DFT results

MACE-MPA-0 (machine-learned potential) predicts that the (110) surface of V$_{8}$Co (space group I4/mmm) (18.5 Å thick) has a surface formation energy of 2.60 J/m^2.

r²SCAN gives a neutral In vacancy (site 1 of 4) in In4Ga4P7As (space group P1) (32-atom cell, from the pure elements) (remark: doubtful: it includes the strain energy of another functional's geometry) a defect formation energy of 4.04 eV.